Computed values

With DFT-HSE06, we obtain for Sn on Zn's site with added H near the interface of amorphous Al2O3 on amorphous InGaZn4O7 (0.3 Å into the amorphous InGaZn4O7 from interface 1) (remark: one site in one model; one charge is only metastable; the glass itself may hold the carrier; its depth differs with its charge; this method missed its lab check) a transition level above valence band of amorphous InGaZn4O7 (+3/+2) of 2.52 eV.
Calculations on an O vacancy with added H near the interface of amorphous HfO2 on amorphous InGaZn4O7 (0.6 Å into the amorphous InGaZn4O7 from interface 1) with DFT-r2SCAN (remark: one site in one model; one charge is only metastable; the passivant doesn't stay bonded at the defect; a nearby site is lower; a lower state of another sort isn't counted; includes a wider rearrangement of the stack; its depth differs with its charge; the same calculation in HSE06 missed its lab check) yield a transition level above valence band of amorphous InGaZn4O7 (+3/+2) of 3.77 eV.